intermetallic ZrTiIr in I4mm | DFT-r2SCAN | mass per unit volume: 10.60 g/cm³ | energy above the lowest-energy combination of other phases: 167 meV/atom | crystal binding energy relative to isolated atoms: 6.50 eV/atom | electronic DOS g(E_F): 0.46 per eV per atom
zirconium tin oxide ZrSn₂O₆ in P4₂/mnm | DFT-r2SCAN | mass per unit volume: 6.33 g/cm³ | energy above the lowest-energy combination of other phases: 47 meV/atom | crystal binding energy relative to isolated atoms: 5.70 eV/atom
L12-ordered CoPt₃ | DFT-r2SCAN | mass per unit volume: 18.44 g/cm³ | energy above the lowest-energy combination of other phases: -4 meV/atom | crystal binding energy relative to isolated atoms: 5.58 eV/atom | electronic DOS g(E_F): 0.79 per eV per atom
V2Mo2O11 in R-3m | r²SCAN+rVV10 | mass per unit volume: 3.80 g/cm³ | energy above the lowest-energy combination of other phases: 117 meV/atom | crystal binding energy relative to isolated atoms: 5.72 eV/atom